## Y3CoSi4 [P-62c]
DFT (r2SCAN) results
average volume per atom: 20.4 A^3/atom

## Be$_2$SnSiSbAs$_3$ [P222$_1$], hydrogen interstitial
r2SCAN+rVV10, against HSE06's band edges results
donor ionization energy: 0.76 eV
defect acceptor level above the valence band edge: 0.31 eV
trap depth of the deepest defect level, relative to the nearest band edge: 0.31 eV
formation energy of H_i⁺ at the VBM: 1.58 eV

## VW$_4$C$_5$ [P6$_3$/mmc]
DFT (r2SCAN) results
remark: the magnetic order is undecided
highest magnetic moment on any atom: 0.63 μB
magnetization: 0.00 T
spin polarization ratio at the Fermi energy (absolute value): 0.00 %
energy by which FM order is favored over the best competing order: -1 meV per magnetic atom

## PtAlSn [F-43m]
DFT (PBEsol) results
magnetic moment: 0.00 μB/atom